Calculated properties

Crystal & System & Theory & Remark & Result \\
\hline
ordinary Si–O bond in the vicinity of the interface of amorphous HfO$_{2}$ on amorphous SiO$_{2}$ & 1.3 Å into the amorphous SiO2 from interface 1, total charge 0, reaction: among the atoms of Si-O + NH3, a step that breaks Hf-O, Hf-O, Si-O, Si-N and N-H and forms Si-N and O-H & HISS + transition-state theory with a kT/h prefactor & one path at one site in one model; a more direct path may be much lower; may include a change elsewhere in the stack; not checked against measurements & log10 of the forward rate constant (s⁻¹) from the ZPE-corrected barrier at 125 °C -5.0; log10 of the forward rate constant (s⁻¹) from the ZPE-corrected barrier at 400 °C 2.5; base-10 logarithm of the reverse rate constant (s⁻¹) including zero-point energy at 125 °C -1.0; base-10 logarithm of the reverse rate constant (s⁻¹) including zero-point energy at 400 °C 4.9 \\
three-Ga-backed N dangling-bond trap near SiO$_{2}$ on polar-face Al$_{0.25}$Ga$_{0.75}$N & 1.0 Å into the Al0.25Ga0.75N from interface 2, the N face, (000-1), of Al0.25Ga0.75N against SiO2, total charge 0, reaction: N-H + H′2 → N-H′ + HH′ & r2SCAN + transition-state theory with a kT/h prefactor & one path at one site in one model; not checked against measurements & log10 of the forward rate constant (s⁻¹) from the ZPE-corrected barrier at 125 °C -30.9; log10 of the forward rate constant (s⁻¹) from the ZPE-corrected barrier at 400 °C -12.8; base-10 logarithm of the reverse rate constant (s⁻¹) including zero-point energy at 125 °C -30.9; base-10 logarithm of the reverse rate constant (s⁻¹) including zero-point energy at 400 °C -12.8 \\
threefold-coordinated Si with back bonds to one Ge, one O and one Si near the interface of HfO$_{2}$/SiO$_{2}$ on Si-strained Si$_{0.5}$Ge$_{0.5}$(001) & 0.4 Å into the Si0.5Ge0.5 from interface 4, the lower (001) face of Si0.5Ge0.5 against SiO2, total charge 0, reaction: Si-H + H′2 → Si-H′ + HH′ & r2SCAN+rVV10 + transition-state theory with a kT/h prefactor & one path at one site in one model; the same calculation in HSE06 missed its lab check & log10 of the forward rate constant (s⁻¹) from the ZPE-corrected barrier at 125 °C -16.1; log10 of the forward rate constant (s⁻¹) from the ZPE-corrected barrier at 400 °C -4.0 \\
a Si dangling bond (backed by three N) near the interface of Si3N4 on the polar faces of Al0.25Ga0.75N & 1.0 Å into the amorphous Si3N4 from interface 2, the N face, (000-1), of Al0.25Ga0.75N against Si3N4, total charge 0, reaction: Si-H + HCl → Si-Cl + H2 & HSE06 + transition-state theory with a kT/h prefactor & one path at one site in one model; not checked against measurements & log10 of the forward rate constant (s⁻¹) from the ZPE-corrected barrier at 125 °C 5.4; log10 of the forward rate constant (s⁻¹) from the ZPE-corrected barrier at 400 °C 8.7; base-10 logarithm of the reverse rate constant (s⁻¹) including zero-point energy at 125 °C 3.8; base-10 logarithm of the reverse rate constant (s⁻¹) including zero-point energy at 400 °C 7.8 \\
a Ge dangling bond (backed by two Ge and one Si) near the interface of SiO2 on relaxed Si0.25Ge0.75(001) & 0.5 Å into the Si0.25Ge0.75 from interface 2, total charge 0, reaction: Ge• + HF → Ge-F + H & HSE06 + transition-state theory with a kT/h prefactor & one path at one site in one model; a route with other bond changes is lower; not checked against measurements & log10 of the forward rate constant (s⁻¹) from the ZPE-corrected barrier at 125 °C -9.4; log10 of the forward rate constant (s⁻¹) from the ZPE-corrected barrier at 400 °C 0.0; base-10 logarithm of the reverse rate constant (s⁻¹) including zero-point energy at 125 °C 6.5; base-10 logarithm of the reverse rate constant (s⁻¹) including zero-point energy at 400 °C 9.4 \\
a regular O atom near the interface of SiO2 on Si0.75Ge0.25(001) strained to Si & 0.5 Å into the amorphous SiO2 from interface 1, total charge +1, reaction: H in a bond of the channel → H on the interface's O & r2SCAN + transition-state theory with a kT/h prefactor & one path at one site in one model; the reactants have a lower arrangement; not checked against measurements & log10 of the forward rate constant (s⁻¹) from the ZPE-corrected barrier at 125 °C -4.5; log10 of the forward rate constant (s⁻¹) from the ZPE-corrected barrier at 400 °C 2.8 \\
Ge_2O≡Ge dangling bond near the Ge(001)/GeO$_{2}$ interface & 0.9 Å into the Ge from interface 1, total charge 0, reaction: Ge• + NH3 → Ge-NH2 + H & r2SCAN+rVV10 + transition-state theory with a kT/h prefactor & one path at one site in one model; the bonds that change differ from those named; the released atom ends up bonded, not free; not checked against measurements & log10 of the forward rate constant (s⁻¹) from the ZPE-corrected barrier at 125 °C -4.6; log10 of the forward rate constant (s⁻¹) from the ZPE-corrected barrier at 400 °C 2.8 \\
As DB (backed by 2 Ga) near the Al$_2$O$_3$/GaAs(001) interface (As-terminated GaAs) & 0.7 Å into the GaAs from interface 1, the upper As-terminated (001) face of GaAs against Al2O3, total charge 0, reaction: among the atoms of As-H + H2O, a step that breaks As-H and O-H and forms As-As, Al-O and H-H & HSE06 + transition-state theory with a kT/h prefactor & one path at one site in one model; a more direct path may be much lower; not checked against measurements & log10 of the forward rate constant (s⁻¹) from the ZPE-corrected barrier at 125 °C 9.7; log10 of the forward rate constant (s⁻¹) from the ZPE-corrected barrier at 400 °C 11.2; base-10 logarithm of the reverse rate constant (s⁻¹) including zero-point energy at 125 °C 0.4; base-10 logarithm of the reverse rate constant (s⁻¹) including zero-point energy at 400 °C 5.7 \\
a Si dangling bond (backed by two O and one Si) near the interface of SiO2 on Si(110) & 1.4 Å into the amorphous SiO2 from interface 1, total charge 0, reaction: Si-Cl + H2O → Si-OH + HCl & r2SCAN + transition-state theory with a kT/h prefactor & one path at one site in one model; a higher saddle may be missing; not checked against measurements & log10 of the forward rate constant (s⁻¹) from the ZPE-corrected barrier at 125 °C -0.9; log10 of the forward rate constant (s⁻¹) from the ZPE-corrected barrier at 400 °C 5.0; base-10 logarithm of the reverse rate constant (s⁻¹) including zero-point energy at 125 °C -2.7; base-10 logarithm of the reverse rate constant (s⁻¹) including zero-point energy at 400 °C 3.9 \\
ordinary Si-Si bond in the interfacial region of SiO$_{2}$ on relaxed Si$_{0.5}$Ge$_{0.5}$(001) & 0.7 Å into the Si0.5Ge0.5 from interface 2, total charge 0, reaction: Si-Si + HF → Si-F + H-Si & HSE06 + transition-state theory with a kT/h prefactor & one path at one site in one model; not checked against measurements & log10 of the forward rate constant (s⁻¹) from the ZPE-corrected barrier at 125 °C -5.9; log10 of the forward rate constant (s⁻¹) from the ZPE-corrected barrier at 400 °C 2.0; base-10 logarithm of the reverse rate constant (s⁻¹) including zero-point energy at 125 °C -8.0; base-10 logarithm of the reverse rate constant (s⁻¹) including zero-point energy at 400 °C 0.8 \\
O vacancy in the vicinity of the a-InGa$_{3}$Zn$_{2}$O$_{8}$/a-Al$_{2}$O$_{3}$ interface & 2.3 Å into the amorphous InGa3Zn2O8 from interface 2, total charge 0, reaction: the O vacancy + H2 → 2 H on its cations & r2SCAN+rVV10 + transition-state theory with a kT/h prefactor & one path at one site in one model; only one step of a longer route, starting from an intermediate; not checked against measurements & log10 of the forward rate constant (s⁻¹) from the ZPE-corrected barrier at 125 °C 8.1; log10 of the forward rate constant (s⁻¹) from the ZPE-corrected barrier at 400 °C 10.3; base-10 logarithm of the reverse rate constant (s⁻¹) including zero-point energy at 125 °C -3.9; base-10 logarithm of the reverse rate constant (s⁻¹) including zero-point energy at 400 °C 3.2 \\
Si dangling bond with two N and one O back bonds near the Si(001)/Si$_{4}$O$_{5}$N$_{2}$ interface & 1.9 Å into the amorphous Si4O5N2 from interface 1, total charge 0, reaction: Si• + H2S → Si-SH + H & r2SCAN + transition-state theory with a kT/h prefactor & one path at one site in one model; not checked against measurements & log10 of the forward rate constant (s⁻¹) from the ZPE-corrected barrier at 125 °C 7.6; log10 of the forward rate constant (s⁻¹) from the ZPE-corrected barrier at 400 °C 10.0 \\
dangling bond of Ge3≡Ge• type near the Ge(001)/SiO$_{2}$ interface & 1.1 Å into the Ge from interface 2, total charge +1, reaction: Ge-H → bare Ge + H in a nearby bond & r2SCAN + transition-state theory with a kT/h prefactor & one path at one site in one model; a carrier stays in the bands, so the reacting atoms have another charge; not checked against measurements & log10 of the forward rate constant (s⁻¹) from the ZPE-corrected barrier at 125 °C -10.3; log10 of the forward rate constant (s⁻¹) from the ZPE-corrected barrier at 400 °C -0.6 \\
a Ga dangling bond (backed by two As and one O) near the interface of Al2O3 on cation-terminated In0.5Ga0.5As(001) & 0.5 Å into the In0.5Ga0.5As from interface 2, the lower cation-terminated (001) face of In0.5Ga0.5As against Al2O3, total charge -1, reaction: Ga-H → H in one of that atom's back bonds & HSE06 + transition-state theory with a kT/h prefactor & one path at one site in one model; the bonds that change differ from those named; not checked against measurements & log10 of the forward rate constant (s⁻¹) from the ZPE-corrected barrier at 125 °C -3.0; log10 of the forward rate constant (s⁻¹) from the ZPE-corrected barrier at 400 °C 3.7; base-10 logarithm of the reverse rate constant (s⁻¹) including zero-point energy at 125 °C 8.2; base-10 logarithm of the reverse rate constant (s⁻¹) including zero-point energy at 400 °C 10.3 \\
an O vacancy near the interface of nitrided SiO2 on the polar faces of 4H-SiC & 0.4 Å into the amorphous SiO2 from interface 1, the Si face, (0001), of 4H-SiC against nitrided SiO2, total charge 0, reaction: Si-Si + HCl → Si-Cl + H-Si & r2SCAN + transition-state theory with a kT/h prefactor & one path at one site in one model; may include a change elsewhere in the stack; not checked against measurements & log10 of the forward rate constant (s⁻¹) from the ZPE-corrected barrier at 125 °C 4.9; log10 of the forward rate constant (s⁻¹) from the ZPE-corrected barrier at 400 °C 8.4; base-10 logarithm of the reverse rate constant (s⁻¹) including zero-point energy at 125 °C -8.2; base-10 logarithm of the reverse rate constant (s⁻¹) including zero-point energy at 400 °C 0.7 \\
O vacancy in the vicinity of the a-Al$_{2}$O$_{3}$/a-ZrO$_{2}$ interface & 5.4 Å into the amorphous ZrO2 from interface 1, total charge +2, reaction: H in the O vacancy + H on a nearby anion → the vacancy + H2 & HISS + transition-state theory with a kT/h prefactor & one path at one site in one model; not checked against measurements & log10 of the forward rate constant (s⁻¹) from the ZPE-corrected barrier at 125 °C 6.8; log10 of the forward rate constant (s⁻¹) from the ZPE-corrected barrier at 400 °C 9.5; base-10 logarithm of the reverse rate constant (s⁻¹) including zero-point energy at 125 °C 6.2; base-10 logarithm of the reverse rate constant (s⁻¹) including zero-point energy at 400 °C 9.2 \\